DFT results

## tungsten diarsenide in P6$_2$22
revTPSS results
density of electronic states g(E) within roughly 0.2 eV on either side of the Fermi level: 0.515 states/eV per atom

## PbGe3Se4 in Pm, +1.5% biaxial strain in the (001) plane
DFT (LDA) results
atomic volume: 23.6 Å3/atom